DFT results

## Ru(0001)-(2×2)-O (0.25 ML, hcp sites) after adsorption of 15.9 F/nm², 1.01 nm² cell
r²SCAN+rVV10 results
remark: a rebuilt layer, which a real surface needn't reach
mean Bader charge before the modification (surface Ru bonded to 1 F of the added atoms): 0.16 e